First-principles data

Formula & Case & Method & Remark & Optical relative permittivity parallel to a & Optical dielectric constant along the b axis & High-frequency relative permittivity parallel to the c axis \\
\hline
anatase TiO2 with 1 Te for Ti in 8 formula units & stress-free, space group Cm, the ideal anatase cell's axes a ≤ b & PBEsol on r2SCAN+rVV10 geometries & this method missed its lab check & 7.22 & 7.03 & 6.47 \\
perovskite SrTiO3 with 1 La for Sr and 1 Al for Ti in 4 formula units & lowest arrangement found, (111) film at +2% biaxial strain, space group P1, pseudocubic axes a ≤ b ≤ c & LDA & the same calculation in PBEsol on the r2SCAN+rVV10 structure missed its lab check; for one orientation of the dopants & 5.67 & 5.78 & 5.75 \\
perovskite-phase BaTiO3 with Zr occupying 5 of the Ti sites in 8 formula units & one quasirandom cell at its zero-stress lattice parameters, Pm space group, pseudocubic axes ordered a ≤ b ≤ c & PBEsol & the same calculation in PBEsol on the r2SCAN+rVV10 structure missed its lab check; functionals give different space groups & 5.35 & 5.18 & 5.18 \\
rutile-type TiO2 with 1 Hf substituted for Ti per 8 formula units & (001) epi film, biaxial strain 0%, SG C2/m, ideal rutile axes a ≤ b & PBEsol & the same calculation in PBEsol on the r2SCAN+rVV10 structure missed its lab check & 6.69 & 6.69 & 8.05 \\
Ca-substituted rocksalt MgO (2 Ca_Mg per 16-f.u. cell) & one quasi-random cell, stress-free, space group Fmmm, pseudocubic axes a ≤ b ≤ c & PBEsol & the same calculation in PBEsol on the r2SCAN+rVV10 structure missed its lab check & 3.33 & 3.33 & 3.33 \\
rutile TiO2 with 3 Zr for Ti in 8 formula units & one quasi-random cell, stress-free, space group Cm, the ideal rutile cell's axes a ≤ b & PBEsol on r2SCAN+rVV10 geometries & this method missed its lab check & 6.15 & 6.11 & 7.22 \\
Sc-substituted rutile TiO2 (8-f.u. supercell, 2 Sc_Ti, 1 oxygen vacancy) & most stable of the arrangements considered, (110) epilayer, -2% equibiaxial strain, symmetry Imm2, ideal rutile lattice directions, a no longer than b & PBEsol & the same calculation in PBEsol on the r2SCAN+rVV10 structure missed its lab check; for one orientation of the dopants & 5.52 & 5.52 & 6.22 \\
rock-salt MgO with 2 Be for Mg in 16 formula units & one quasi-random cell, (001) film at 0% biaxial strain, space group Cm, pseudocubic axes a ≤ b & PBEsol & the same calculation in PBEsol on the r2SCAN+rVV10 structure missed its lab check & 3.20 & 3.22 & 3.20 \\
rutile polymorph of TiO2 & (100) film strained 50% of the way to the lattice of WO2, space group Pnnm, the ideal rutile cell's axes & PBEsol on r2SCAN+rVV10 geometries & this method missed its lab check; its symmetry isn't settled & 7.00 & 7.26 & 8.84 \\
anatase-phase TiO2 with 1 Ti replaced by Mg and 2 O replaced by F in a cell of 8 formula units & lowest-energy configuration found, zero stress, space group Cm, ideal anatase axes with a ≤ b & PBEsol on r2SCAN+rVV10 geometries & this method missed its lab check & 6.05 & 5.44 & 5.37 \\
perovskite-type SrSnO3 & +3% biaxial strain in the (001) film plane, Pnma symmetry, axes of the pseudocubic cell with a ≤ b & LDA & the same calculation in PBEsol on the r2SCAN+rVV10 structure missed its lab check & 4.58 & 4.58 & 4.45 \\
perovskite (SrTiO3)_4 containing 1 Sr-site La and 1 Ti-site Al & lowest arrangement found, (110) film clamped to the lattice of SrRuO3, space group P1, pseudocubic axes a ≤ b & LDA & the same calculation in PBEsol on the r2SCAN+rVV10 structure missed its lab check; for one orientation of the dopants & 5.64 & 5.76 & 5.72 \\
(001)-stacked superlattice of perovskite-structured SrTiO3 and BaTiO3 & 2 and 2 cation planes in turn, stress-free, space group Cm, pseudocubic axes a ≤ b & LDA & the same calculation in PBEsol on the r2SCAN+rVV10 structure missed its lab check; its symmetry isn't settled & 6.31 & 6.31 & 6.29 \\
rutile-type TiO2 with 1 Zr substituted for Ti per 8 formula units & (001)-oriented P1 film, biaxial misfit strain u_m = +2%, parent rutile cell axes ordered a ≤ b & PBEsol & the same calculation in PBEsol on the r2SCAN+rVV10 structure missed its lab check & 6.34 & 6.35 & 7.94 \\
anatase TiO2 with 1 Ga for Ti and 1 Cl for O in 8 formula units & lowest arrangement found, stress-free, space group P1, the ideal anatase cell's axes a ≤ b & PBEsol on r2SCAN+rVV10 geometries & this method missed its lab check & 5.98 & 5.28 & 5.57 \\
rutile polymorph of TiO2 & (101) film at +1% biaxial strain, space group P1, the ideal rutile cell's axes & PBEsol on r2SCAN+rVV10 geometries & this method missed its lab check; its symmetry isn't settled & 7.21 & 7.25 & 8.83 \\
perovskite LaAlO3 & (111) film at -2% biaxial strain, space group C2/m, pseudocubic axes a ≤ b ≤ c & LDA & the same calculation in PBEsol on the r2SCAN+rVV10 structure missed its lab check & 4.73 & 4.78 & 4.78 \\
perovskite-type BaTiO3 & Amm2 phase, (110) film biaxially strained by -2%, pseudocubic setting with a ≤ b & PBEsol & the same calculation in PBEsol on the r2SCAN+rVV10 structure missed its lab check & 6.03 & 6.03 & 6.44 \\
perovskite DyAlO3 & stress-free, space group Pnma, pseudocubic axes a ≤ b ≤ c & PBEsol & the same calculation in PBEsol on the r2SCAN+rVV10 structure missed its lab check & 4.08 & 4.21 & 4.21 \\
RP Sr4Ti3O10 & (001) film at -3% biaxial strain, space group Cmce, the ideal Ruddlesden-Popper cell's axes a ≤ b & LDA & the same calculation in PBEsol on the r2SCAN+rVV10 structure missed its lab check; the Ruddlesden-Popper cell can't hold tilts that may lower it & 5.85 & 5.85 & 5.45 \\
anatase-phase TiO2 with 1 Ti replaced by Y and 1 O replaced by F in a cell of 8 formula units & lowest-energy configuration found, zero stress, space group Cm, ideal anatase axes with a ≤ b & LDA & the same calculation in PBEsol on the r2SCAN+rVV10 structure missed its lab check; functionals give different space groups & 5.77 & 6.26 & 5.68 \\
defective CaTiO3 in the perovskite structure with 1 O vacancy and 2 Ti-site Y per 8 f.u. & minimum-energy configuration among those sampled, fully optimized, P1 symmetry, a ≤ b ≤ c in pseudocubic notation & PBEsol on r2SCAN+rVV10 geometries & this method missed its lab check & 5.01 & 4.92 & 4.75 \\
anatase-phase TiO2 with 1 Ti replaced by Dy and 1 O replaced by F in a cell of 8 formula units & lowest-energy configuration found, zero stress, space group Cm, ideal anatase axes with a ≤ b & PBEsol & the same calculation in PBEsol on the r2SCAN+rVV10 structure missed its lab check; the anatase cell is probably only metastable & 5.75 & 6.24 & 5.66 \\
Sn-alloyed anatase TiO2 with 2 Sn on the Ti sublattice per 8 formula units & single stress-free SQS cell, C2/m, axes as in undistorted anatase, a ≤ b & LDA & the same calculation in PBEsol on the r2SCAN+rVV10 structure missed its lab check & 6.00 & 5.81 & 5.60 \\
anatase TiO2 co-doped with 1 Y and 1 Ta on Ti sites per 16 formula units & lowest in energy of the arrangements tried, cell shape and volume relaxed, space group P1, parent anatase cell axes with a ≤ b & PBEsol & the same calculation in PBEsol on the r2SCAN+rVV10 structure missed its lab check & 6.37 & 6.41 & 5.86 \\
Ga-substituted rutile TiO2 (8-f.u. supercell, 2 Ga_Ti, 1 oxygen vacancy) & coherent epitaxial (101) film on MoO2, most stable of the arrangements tested, P1 structure, in the ideal rutile frame & PBEsol on r2SCAN+rVV10 geometries & this method missed its lab check; for one orientation of the dopants & 5.43 & 5.89 & 6.75 \\
rutile TiO2 with 1 Ga_Ti and 1 Li_i per 8-f.u. cell & lowest-energy config. found, stress = 0, SG P-1, ideal rutile axes a ≤ b & PBEsol on r2SCAN+rVV10 geometries & this method missed its lab check & 6.39 & 6.66 & 7.75 \\
superlattice of alternating rutile TiO2 and HfO2 layers in the (001) orientation & 3 and 1 cation planes in turn, stress-free, space group Imma, the ideal rutile cell's axes a ≤ b & LDA & the same calculation in PBEsol on the r2SCAN+rVV10 structure missed its lab check & 6.38 & 6.38 & 7.46 \\
perovskite-type CaHfO3 & biaxially strained (001) film, ε = +3%, space group P21/m, pseudo-cubic frame with a ≤ b & PBEsol on r2SCAN+rVV10 geometries & this method missed its lab check & 4.47 & 4.43 & 4.41 \\
Be-substituted rocksalt MgO (3 Be_Mg per 16-f.u. cell) & lowest-energy config. found, stress = 0, SG Cm, pseudocubic a ≤ b ≤ c & PBEsol on r2SCAN+rVV10 geometries & this method missed its lab check & 3.16 & 3.16 & 3.16 \\
perovskite SrTiO3 with 3 Ba for Sr in 4 formula units & lowest arrangement found, (001) film at -1% biaxial strain, space group P4mm, pseudocubic axes a ≤ b & LDA & the same calculation in PBEsol on the r2SCAN+rVV10 structure missed its lab check; functionals give different space groups; for one orientation of the dopants & 6.50 & 6.50 & 5.95 \\
perovskite-type BaSnO3 & stress-free, space group Pm-3m, pseudocubic axes a ≤ b ≤ c & r2SCAN+rVV10 & not checked against measurements; from finite fields, so perhaps 2-3% low & 4.12 & 4.12 & 4.33 \\